Simulation summary

* Sr4Te3Se (010) surface [P2/c], top layer Sr2TeSe, then Sr2Te2, from the bulk band edges: r2SCAN+rVV10 electron affinity 2.42 eV
* anatase (titanium dioxide), nitrogen replacing oxygen next to yttrium replacing titanium (NO–YTi): HSE (remark: N_O–Y_Ti(+4) has rearranged away from the named sites; N_O–Y_Ti(+4) may not be converged; the host may rearrange around N_O–Y_Ti(+4)) binding energy (positive if they attract) (Fermi level at mid-gap) 0.36 eV
* Ba3Mg7In4 [C2/m], (001) surface, ending in half a plane of Mg over Mg and Mg: r²SCAN surface energy 0.60 J/m²
* Mg6Se5S [C2/m], sulfur-on-selenium antisite defect (SSe), 4g position, fractional coordinates 0, 0.33, 0, growth environment where the defect forms most readily: r2SCAN with HSE06 band edges formation energy with Fermi level in mid gap 0.05 eV
* K3NaTh2O6 [C2/c], native oxygen interstitial (O_i): HSE (remark: further charges may be stable) transition level above valence band (0/-2) 3.20 eV, transition level below conduction band (0/-2) 2.07 eV
* 4H-silicon carbide [P63mc], magnesium replacing silicon next to a silicon-site vacancy (MgSi–VSi): r²SCAN (remark: Mg_Si–v_Si(-2) can rearrange into a lower defect; Mg_Si–v_Si can rearrange into a lower defect; v_Si can rearrange into a lower defect) binding energy (positive if they attract) (Mg_Si(-2) + v_Si(0) → Mg_Si–v_Si(-2)) -0.19 eV
* cation-ordered wurtzite Zn3WN4 (110) surface, top layer Zn, then N and Zn: r²SCAN tensile surface stress averaged over directions -1.3 N/m
* 1T-TiS2 [P-3m1], (0001) surface, ending in S over Ti, from the bulk band edges: r2SCAN+rVV10 electron affinity 5.95 eV